Simulation summary

With r²SCAN, we obtain for the (130) facet of Zr5N4 (I4/m) a surface formation energy of 1.6 J m-2.
Calculations on the (211) facet of AlGaPt6 (Fm-3m) with r²SCAN yield a surface formation energy of 1.9 J m-2.